Ce₂S₂Te (P3̄m1, no. 164) | PBE | heat of formation -1.82 eV atom⁻¹
Sn₃TiS₇Te (R3m, no. 160) | PBE | heat of formation -0.50 eV atom⁻¹
ordered RuGe₀.₁₂₅Si₀.₈₇₅ (Cm, no. 8) | LDA (remark: doubtful: it includes the strain energy of another functional's geometry) | heat of formation -0.52 eV atom⁻¹
In₄Ag₃ (Amm2, no. 38) | PBE | heat of formation 0.00 eV atom⁻¹
Al₃GaInP₅ (Imm2, no. 44) | PET-MAD-S 1.6 (machine-learned potential) | heat of formation -0.61 eV atom⁻¹
ordered SnS₀.₂₅Se₁.₇₅ (C2, no. 5) | PBE | heat of formation -0.31 eV atom⁻¹
GaAgS₂ (P4̄m2, no. 115) | PBEsol | heat of formation -0.49 eV atom⁻¹ [experiment: GaAgS2 (I-42d): formation enthalpy -302.8 kJ/mol (298 K, EMF)]
Cd₇SSe₃Te₃ (Cm, no. 8) | PET-OMat-S (machine-learned potential) | heat of formation -0.38 eV atom⁻¹
CSi₉ (I4̄m2, no. 119) | LDA | heat of formation 0.17 eV atom⁻¹
AlWNb (P6̄m2, no. 187) | PET-OMat-S (machine-learned potential) | heat of formation 0.16 eV atom⁻¹
Ga₈N₅P₃ (P3m1, no. 156) | r2SCAN | heat of formation -0.37 eV atom⁻¹
ordered HfSe₀.₅S₀.₅ (Imm2, no. 44) | r2SCAN | heat of formation -1.50 eV atom⁻¹